{"compound": "non-crystalline SiO2 with 4.1 surface OH groups per square nanometer", "system": "reaction O-H* + Mo(NtBu)2(NMe2)2 → O-Mo(NtBu)2(NMe2)* + HNMe2 (Mo(NtBu)2(NMe2)2 = bis(tert-butylimido)bis(dimethylamido)molybdenum) at a full inhibitor layer of butylphosphonic acid (bound by BuPO3H2 + OH* → PC4H10O3* + H2O; 3.4 per nm²), 1.45 nm² slab cell, gas phase at 10 Pa", "method": "transition-state theory on ωB97M-V//r2SCAN+rVV10", "remark": "not checked against measurements; from a constrained structure, not a true saddle; one patch of a glass that a learned potential made; the slab has a lower form; with estimated vibrations", "log10 of the forward rate constant from the adsorbed state (s⁻¹) at 250 °C": -35.4}
{"compound": "clean Ru(0001) surface", "system": "reaction MoO2Cl2 → MoOCl2* + O* at a full inhibitor layer of butanethiol (bound by BuSH → C4H9S* + ½ H2; 5.7 per nm²), less one molecule per cell,, 1.57 nm² slab cell, gas phase at 10 Pa", "method": "transition-state theory on rev-vdW-DF2//r2SCAN+rVV10", "remark": "not checked against measurements; from a constrained structure, not a true saddle; the adsorbed precursor is ionized, so this holds only at about one per cell; the inhibitors move aside, over an unknown barrier; the top may be a constrained point on the way into the layer; with estimated vibrations", "log10 of the forward rate constant from the adsorbed state (s⁻¹) at 400 °C": 7.0}
{"compound": "hydroxylated m-ZrO2(-111), bridging OH coverage 4.5 nm⁻²", "system": "reaction O-H* + Hf(NMe2)4 → O-Hf(NMe2)3* + HNMe2 (Hf(NMe2)4 = tetrakis(dimethylamido)hafnium) at a full inhibitor layer of butanal (bound by butanal + H* → C4H9O*; 3.0 per nm²), 1.33 nm² slab cell, gas phase at 10 Pa", "method": "transition-state theory on rev-vdW-DF2//r2SCAN+rVV10", "remark": "not checked against measurements; an unconfirmed saddle; with estimated vibrations", "log10 of the forward rate constant from the adsorbed state (s⁻¹) at 250 °C": -3.9}
{"compound": "bare C54-TiSi2(001)", "system": "reaction [C5H4N]* + Hf(NMe2)4 → NMe2* + [C5H4N]Hf(NMe2)3* (Hf(NMe2)4 = tetrakis(dimethylamido)hafnium) at a full inhibitor layer of pyridine (bound by pyridine → C5H4N* + H*; 3.8 per nm²), 1.57 nm² cell, gas at 10 Pa", "method": "transition-state theory on optB88-vdW//r2SCAN+rVV10", "remark": "not checked against measurements; from a constrained structure, not a true saddle; the slab has a lower form; with estimated vibrations", "log10 of the forward rate constant from the adsorbed state (s⁻¹) at 250 °C": -25.7}
{"compound": "non-crystalline Al2O3 with 7.2 surface OH groups per square nanometer", "system": "reaction O-H* + MoO2Cl2 → O-MoO2Cl* + HCl at a full inhibitor layer of methanethiol (bound by MeSH + OH* → CH3S* + H2O; 4.5 per nm²), less one molecule per cell,, 1.11 nm² slab cell, gas phase at 10 Pa", "method": "transition-state theory on HSE06-D3(BJ)//r2SCAN+rVV10", "remark": "not checked against measurements; an unconfirmed saddle; one patch of a glass that a learned potential made; the slab has a lower form; with estimated vibrations", "log10 of the forward rate constant from the adsorbed state (s⁻¹) at 400 °C": 1.4}
{"compound": "non-crystalline HfO2 with 6.7 surface OH groups per square nanometer", "system": "reaction O-H* + Ru(tmm)(CO)3 → O-Ru(CO)3(tmm·H)* (Ru(tmm)(CO)3 = tricarbonyl(trimethylenemethane)ruthenium) at a full inhibitor layer of butanethiol (bound by BuSH + OH* → C4H9S* + H2O; 3.3 per nm²), 1.19 nm² slab cell, gas phase at 10 Pa", "method": "transition-state theory on HSE06-D3(BJ)//r2SCAN+rVV10", "remark": "not checked against measurements; from a constrained structure, not a true saddle; one patch of a glass that a learned potential made; the true top may be higher; with estimated vibrations", "log10 of the forward rate constant from the adsorbed state (s⁻¹) at 250 °C": -13.3}
{"compound": "TiN (100), bare", "system": "reaction MoCl5 → MoCl4* + Cl* at a full inhibitor layer of butylamine (bound by BuNH2 → C4H10N* + ½ H2; 5.6 per nm²), 1.78 nm² slab cell, gas phase at 10 Pa", "method": "transition-state theory on optB88-vdW//r2SCAN+rVV10", "remark": "not checked against measurements; from a constrained structure, not a true saddle; the adsorbed precursor is ionized, so this holds only at about one per cell; with estimated vibrations", "log10 of the forward rate constant from the adsorbed state (s⁻¹) at 400 °C": 6.2}
{"compound": "Si(100)-2×1:H, with a single H on every dimer atom", "system": "reaction Si-H* + HfCp2Me2 → Si-Me* + HfH(C5H5)2Me (HfCp2Me2 = bis(cyclopentadienyl)dimethylhafnium), 1.18 nm² slab cell, gas phase at 10 Pa", "method": "transition-state theory on rev-vdW-DF2//r2SCAN+rVV10", "remark": "this method missed its lab check on sticking probabilities; with estimated vibrations", "log10 of the forward rate constant from the adsorbed state (s⁻¹) at 250 °C": 0.3}